Calculated properties

DD-PBE0 on HSE06 geometries gives the Mg<sub>B</sub>–H<sub>i</sub> complex in hexagonal BN (at the measured lattice, charge +1, spin 1/2, about C1 symmetry, nucleus: N with 2 B at 1.41 to 1.42 Å and 1 Mg at 1.96 Å, 2.69 Å from the atom with the most spin) an isotropic part of the nitrogen-14 hyperfine tensor of 28.7 MHz, an axial part b of the ¹⁴N hyperfine interaction (A∥ = a<sub>iso</sub> + 2b) of 11.2 MHz, a C<sub>Q</sub>(¹⁴N) of -1.17 MHz and a N↑ − N↓ in the atom's Voronoi cell of 0.209 electrons.
PBEsol on HSE06 geometries predicts that Mn<sub>Al</sub> in wurtzite AlN (charge +2, spin 1, about C3v symmetry, nucleus: N with 4 Al at 1.87 to 1.90 Å, 3.66 Å from the atom with the most spin, mean of 6 alike) has an isotropic part of the nitrogen-14 hyperfine tensor of 0.46 MHz, an axial part b of the ¹⁴N hyperfine interaction (A∥ = a<sub>iso</sub> + 2b) of 0.18 MHz, a C<sub>Q</sub>(¹⁴N) of 0.09 MHz and a N↑ − N↓ in the atom's Voronoi cell of 0.005 electrons.
r2SCAN on HSE06 geometries predicts that the Sc<sub>Ga</sub>–V<sub>Ga</sub> complex in wurtzite GaN (No. 186) (charge -1, spin 1, about Cs symmetry, nucleus: N with 2 Ga at 1.85 Å and 1 Sc at 1.97 Å, 3.4 Å from the atom with the most spin) (remark: in a test radical the isotropic part was over 25% off the all-electron value) has an isotropic part of the nitrogen-14 hyperfine tensor of 5.62 MHz and an axial part b of the ¹⁴N hyperfine interaction (A∥ = a<sub>iso</sub> + 2b) of 2.57 MHz.